Computed values

According to GGA-PBEsol, HfGeSi2O8 [Immm, No. 71] has an electron effective mass of 0.36 electron masses. According to GGA-PBEsol, AgInGeO4 [I-4, No. 82] has an electron effective mass of 0.25 electron masses.